Calculated properties

1. Ag2TeS3 (space group Cc): r2SCAN+rVV10 formation energy -0.09 eV per atom
2. Sc2S (space group R-3m), (10-14) surface: r2SCAN+rVV10 surface energy 1.00 J/m²
3. Tm2CaSe4 (space group Pnma): HSE formation energy -2.14 eV per atom
4. MoSn7Ag16Te16Se8 (space group Pm): r2SCAN+rVV10 (remark: the magnetic order is undecided) largest atomic moment 1.26 μB, magnetisation 0.00 T, lead of parallel spins over the best other order -1 meV per magnetic atom
5. Ru2Y3La2 (space group C2/c): r²SCAN formation energy -0.33 eV per atom
6. Ta3ZrN6 (space group P21/m): r²SCAN density 11.63 g/cm³, energy above competing phases 46 meV/atom, cohesive energy 7.17 eV/atom, states at Fermi level 0.13 per eV per atom
7. Sc3PN (space group Cmcm): r2SCAN+rVV10 volume 15.6 Å³ per atom
8. GaCu2Te3 (space group Imm2): r2SCAN+rVV10 volume 26.0 Å³ per atom
9. SmBi3O6 (space group R3): r²SCAN volume 16.2 Å³ per atom
10. Zr2HfN4(001) surface (space group Pnma): HSE06, as a correction to r2SCAN ionisation energy by HSE06 5.78 eV, electron affinity by HSE06 5.22 eV
11. Ca3SiO4Cl2 (space group P21/c): a fit to the RPA's screening (on r2SCAN's bands) inverse range of the screening 1.35 Å⁻¹
12. Ge3TeS2 (space group C2/m): HSE computed band gap 0.00 eV
13. Y6TeO12(0001) surface (space group R-3): r²SCAN ionization potential 6.27 eV
14. pseudobrookite-type iron dititanate(110) surface, on: cation, u: Fe 0 Ti 0: r2SCAN+U with 0 eV on Fe and 0 eV on Ti (remark: with the H2O split) adsorption energy of H2O on a metal or metalloid ion -1.01 eV, adsorption energy of H2O on a metal or metalloid ion less that of NH3 0.08 eV
15. calcium metaantimonate(201) surface (space group P42/mnm): r²SCAN surface energy 1.14 J/m²
16. CuNb5B2 (space group I4/mcm): r²SCAN net magnetic moment 0.00 μB per atom
17. SnZn2GeP4 (space group I-4): r²SCAN formation energy -0.27 eV per atom
18. high-temperature clinoenstatite (magnesium metasilicate), neutral silicon vacancy defect (Vac(Si)): r²SCAN change of the net moment by a vacancy 0.00 μB
19. bismuth niobate (space group Pbcn): r²SCAN density 7.14 g/cm³, cohesive energy 5.63 eV/atom [experiment: BiNbO4 (phase not stated): density = 7.297 g/cm³ (from XRD lattice parameters)]
20. Pt7Dy3Ge4 (space group C2/m): r²SCAN (remark: 4f moments left out) net magnetic moment 0.00 μB per atom
21. Ga4CdSb4S (space group R3m): the study of doping limits (r2SCAN, against HSE06's band edges) n-type doping limit below the conduction-band bottom -0.12 eV, p-type doping limit above the valence-band top -0.62 eV
22. W3MnLi4O12 (space group P2): r2SCAN+U volume 11.0 Å³ per atom
23. ZnMg2S3 (space group Cmc21): DD-RSH-CAM with spin-orbit coupling computed band gap 5.16 eV
24. Al8SbAs7 (space group F-43m), chromium atom occupying an aluminum lattice site (Cr(Al)): the study of a defect (r2SCAN, against HSE06's band edges) defect's formation energy in mid-gap, under the growth that favours it 1.44 eV, defect's formation energy in mid-gap on its cheapest site, under the growth that favours it 1.44 eV
25. AlAu (space group Pnma): r²SCAN energy of the cheapest swap of two unlike atoms 1.50 eV
26. ScSe2 (space group C2/m), selenium self-interstitial (Se(i)): the study of a defect (r2SCAN, against HSE06's band edges) defect's formation energy in mid-gap, under the growth that favours it 1.38 eV, interstitial's formation energy in mid-gap, from its element 1.38 eV
27. Zn3CdSe4(310) surface (space group P-43m): r²SCAN (remark: perhaps lowered by a distortion) surface energy 0.56 J/m²
28. FeIn3 (space group P42/mnm): LDA bulk modulus 97 GPa
29. CuHgSe2 (space group I-42d), (110) surface: r²SCAN work function 5.65 eV
30. Zn3Pt4Ca2(111) surface (space group Cmce): r²SCAN surface energy 1.29 J/m²
31. BiSc3S6 (space group P21/m): HSE computed least direct gap 2.43 eV, computed band gap with spin-orbit coupling 2.01 eV, density 4.27 g/cm³, energy above competing phases 49 meV/atom
32. Bi2ZnCa (space group I4/mmm): r²SCAN formation energy -0.45 eV per atom